DFT results

Cu2Sn3Pb in Pn-3m, #224 / HISS / computed energy band gap: 0.00 eV